| crystal | space group | method | refractive index at 589 nm including excitonic effects |
|---|---|---|---|
| BiAlO3 | P4mm | HSE06+BSE | 2.480 |